compound	symmetry	functional	energy of formation [eV per atom]
Ba6ZnAl9	P3m1	r2SCAN	-0.29